According to r2SCAN+rVV10, Mn3CoTlO8 in R-3m has a mass density of 5.05 g/cm³, an energy relative to competing phases of 30 meV per atom and a cohesive energy of 4.89 eV/atom.